Computed values

Crystal	Space group	System	Method	Result
K2PdNiH6	P-3m1	Al incorporated on the Ni sublattice (Al_{Ni}), sublattice concentration 1/6	DFT-HSE06	density of states within about 0.4 eV of the Fermi energy 0.065 states/eV per atom; near-EF spin polarization -51.47 %
AlB3P2As2	P3m1	(11-20) surface, 6.7 Å film	DFT-HSE06	VBM depth below vacuum 5.60 eV